Simulation summary

EuNi5As3 [Cmcm], (010) surface, ending in half a plane of Ni over 2 Ni and 3 As / r²SCAN / local magnetic moment of the topmost Eu atoms: 6.76 Bohr magnetons
Mn2As2O7 [C2/m], (010) surface plane, terminated by Mn over 2 O / r2SCAN+U / local magnetic moment of the topmost Mn atoms: 4.09 Bohr magnetons
monoclinic wolframite-type CuWO4, (110) surface plane, terminated by O over O / r²SCAN / local magnetic moment of the topmost Cu atoms: 0.65 Bohr magnetons
Cu2Cr3GeS8 [R-3m], (10-11) surface plane, terminated by half a layer of Cr over Cu / r²SCAN / local magnetic moment of the topmost Cr atoms: 2.90 Bohr magnetons
YTiGe [P4/nmm], (001) surface plane, terminated by Y over Ge / r²SCAN / local magnetic moment of the topmost Ti atoms: 0.71 Bohr magnetons
Gd3CuO6 [P-1], (01-1) surface plane, terminated by half a layer of CuO2 over GdO / r²SCAN / local magnetic moment of the topmost Gd atoms: 6.75 Bohr magnetons
Heusler Co2FeSi, (100) surface plane, terminated by half a layer of FeSi over 2 Co / r²SCAN / local magnetic moment of the topmost Fe atoms: 3.13 Bohr magnetons / local magnetic moment of the topmost Co atoms: 1.43 Bohr magnetons
TaCo3 [R-3m], (10-11) surface, ending in half a plane of Co over 2 Co and Co / r²SCAN / local magnetic moment of the topmost Co atoms: 1.83 Bohr magnetons
Ir2MnGa [Fm-3m], (110) surface, ending in Ir2MnGa over Ir2MnGa / r²SCAN / local magnetic moment of the topmost Mn atoms: 3.98 Bohr magnetons
SrMn2Sb2 [P-3m1], (10-11) surface plane, terminated by Mn over Sb / r2SCAN+rVV10 / local magnetic moment of the topmost Mn atoms: 4.20 Bohr magnetons
NiCr2Se4 [C2/m], (100) surface, ending in half a plane of Ni over Se / r²SCAN / local magnetic moment of the topmost Ni atoms: 0.93 Bohr magnetons / local magnetic moment of the topmost Cr atoms: 2.80 Bohr magnetons
CoSn2O5 [Cmcm], (110) surface plane, terminated by 2 O over O / r2SCAN+U / local magnetic moment of the topmost Co atoms: 2.55 Bohr magnetons
Mg13Co [C2/m], (110) surface plane, terminated by Mg over Mg, Mg and 2 Mg / r²SCAN / local magnetic moment of the topmost Co atoms: 1.43 Bohr magnetons
NASICON-type MnTi4(PO4)6, (0001) surface plane, terminated by Ti over 3 O / r2SCAN+U / local magnetic moment of the topmost Mn atoms: 4.10 Bohr magnetons
V2FePt3 [Cmmm], (131) surface plane, terminated by V2FePt3 over V2FePt3 / r²SCAN / local magnetic moment of the topmost V atoms: 2.02 Bohr magnetons / local magnetic moment of the topmost Fe atoms: 3.21 Bohr magnetons
Ba4MnGa2S6F4 [Cmce], (001) surface plane, terminated by half a layer of F over Ga / r²SCAN / local magnetic moment of the topmost Mn atoms: 4.37 Bohr magnetons
Tl2Cu(SeO4)2·6H2O [P21/c], (100) surface, ending in 2 O over Tl / r²SCAN / local magnetic moment of the topmost Cu atoms: 0.75 Bohr magnetons
CrCoPt2 [P4/mmm], (111) surface plane, terminated by CrCoPt2 over CrCoPt2 / r²SCAN / local magnetic moment of the topmost Co atoms: 2.16 Bohr magnetons / local magnetic moment of the topmost Cr atoms: 3.44 Bohr magnetons
CoNi3 [R-3m], (10-14) surface plane, terminated by CoNi3 over CoNi3 / r²SCAN / local magnetic moment of the topmost Ni atoms: 0.84 Bohr magnetons / local magnetic moment of the topmost Co atoms: 2.03 Bohr magnetons
Y2Co(SO4)2(TeO3)2 [P-1], (001) surface plane, terminated by Y over O / r2SCAN+U / local magnetic moment of the topmost Co atoms: 2.53 Bohr magnetons
Heusler GdAg2In, (110) surface plane, terminated by GdAg2In over GdAg2In / r²SCAN / local magnetic moment of the topmost Gd atoms: 7.16 Bohr magnetons
C15 HfZn2 [Fd-3m], (110) surface, ending in half a plane of Zn over HfZn / r²SCAN / local magnetic moment of the topmost Hf atoms: 0.50 Bohr magnetons
NaEu(C2O4)(SO3)·3H2O [P-1], (110) surface plane, terminated by O (out of OH2) over H, OS, O, 2 H (out of OH2) and H / r2SCAN+rVV10 / local magnetic moment of the topmost Eu atoms: 6.24 Bohr magnetons
CrV2S4 [C2/m], (110) surface, ending in S over V / r²SCAN / local magnetic moment of the topmost V atoms: 0.75 Bohr magnetons / local magnetic moment of the topmost Cr atoms: 3.13 Bohr magnetons